Calculated properties

Task: estimate the r2SCAN+rVV10 result for the (001) surface plane of tetragonal Hf2Zn [I4/mmm].
Answer: surface energy γ 2.00 J m⁻²

Q: What does Meep, on r2SCAN give for monoclinic Fe4GeAs3 [Pm]?
A: The wire-grid PER at 248 nm is 33.5 dB and the pass-axis transmittance of the wire grid at 248 nm is 47 %.

Task: estimate the r2SCAN+rVV10 result for monoclinic Ho4MgS7 [C2/m].
Answer: bulk elastic modulus 79 GPa

Q: What does HSE06 give for monoclinic GeSi2O6 [C2/c]?
A: The V/N is 14.9 Å3/atom.

Q: What does HSEsol give for MgCd2Te3 [Cc]?
A: The E_form is -0.70 eV atom⁻¹.

Q: What does HSE06 give for monoclinic Ba2MgO3 [C2/c]?
A: The E_form is -2.61 eV atom⁻¹.

Task: estimate the Boltzmann transport with scattering in proportion to the density of states (r2SCAN's bands fitted to HSE06's, with spin-orbit coupling) result for tetragonal BeZnSi2P4 [I-4] (temperature: 600, bands: hse06, doping: 19).
Answer: Seebeck coefficient at 600 K and an electron concentration of 10¹⁹ cm⁻³ (scattering rate proportional to the DOS) -328 μV/K and S (p = 10¹⁹ cm⁻³, T = 600 K, 1/τ ∝ DOS) 379 μV/K

Task: estimate the HSE06 result for BaBi2O6 [P-31m].
Answer: lattice thermal conductivity (LTC) along the highest-LTC direction, HSE06-BTE, 300 K 5.56 W/m·K

Task: estimate the r2SCAN+DMFT at 600 K with no U on the anions result for SrV3O7 [Pmmn].
Answer: E(α = 5 μm⁻¹) in DMFT (insulator) 2.0 eV, DMFT solar absorptance of a 200 nm film 37.8 %, α_DMFT(λ = 633 nm) 4.8 per μm, reflectance at a wavelength of 633 nm from dynamical mean-field theory 14 % and Eg (paramagnetic, DMFT optics) 1.4 eV

Task: estimate the a fit to the RPA's screening (on r2SCAN's bands) result for Sr3Zr2O7 [I4/mmm].
Answer: inverse screening length 1.39 Å⁻¹

Q: What does Boltzmann equation in r2SCAN+U give for chromium vanadate-III (remark: without scattering by spins)?
A: The κL,max/κL,min at 300 K from the r²SCAN+U phonon BTE is 1.11, the lowest directional κL at 300 K (r2SCAN+U, phonon BTE) is 26.47 W/m·K and the directionally averaged κL at 300 K (BTE, r2SCAN+U) is 28.27 W/m·K.

Q: What does r2SCAN give for rhombohedral Hf2ZrN2 [R-3m]?
A: The shear elastic modulus is 143 GPa and the elastic modulus is 352 GPa.